Simulation summary

compound & system & method & remark & result \\
\hline
reaction Ru(acac)2(CO)2* + O* → Ru(acac)(CO)2* + CH3C(O)2CHC(CH3)O* on Ru(0001) & acac: acetylacetonate & harmonic transition-state theory on rev-vdW-DF2 & this method missed its lab check on barriers; only an estimate, as no saddle converged & log10 of the forward rate constant in s⁻¹ at 200 °C, per site at unit coverages 3.3; log10 of the forward rate constant in s⁻¹ at 300 °C, per site at unit coverages 5.1; log10 of the forward rate constant in s⁻¹ at 400 °C, per site at unit coverages 6.4; log10 of the site-normalized backward rate constant in s⁻¹ at unit coverages, 300 °C 1.5 \\
*HCHO → *CH2 + *O over Ir(111) & - & harmonic transition-state theory on RPBE//rev-vdW-DF2 & - & 200 °C forward rate constant, log10(k/s⁻¹) 3.5; 300 °C forward rate constant, log10(k/s⁻¹) 5.2; 400 °C forward rate constant, log10(k/s⁻¹) 6.4; log10 of the site-normalized backward rate constant in s⁻¹ at unit coverages, 300 °C 3.1; base-10 logarithm of the reactive sticking coefficient at 300 °C -10.7 \\
surface reaction H2O(ads) + F(ads) → HF(ads) + OH(ads) on Mo(110) & - & harmonic transition-state theory on RPBE//rev-vdW-DF2 & - & log10 of the forward rate constant in s⁻¹ at 200 °C, per site at unit coverages 8.1; log10 of the forward rate constant in s⁻¹ at 300 °C, per site at unit coverages 8.9; log10 of the forward rate constant in s⁻¹ at 400 °C, per site at unit coverages 9.5; log10 of the site-normalized backward rate constant in s⁻¹ at unit coverages, 300 °C 11.0 \\
surface reaction CH2CHCHCH2(ads) + O(ads) → CH2CHCHCH(ads) + OH(ads) on Rh(111) & - & harmonic transition-state theory on RPBE//rev-vdW-DF2 & - & log10 of the forward rate constant in s⁻¹ at 200 °C, per site at unit coverages -2.2; log10 of the forward rate constant in s⁻¹ at 300 °C, per site at unit coverages 0.5; log10 of the forward rate constant in s⁻¹ at 400 °C, per site at unit coverages 2.4; log10 of the site-normalized backward rate constant in s⁻¹ at unit coverages, 300 °C 3.0 \\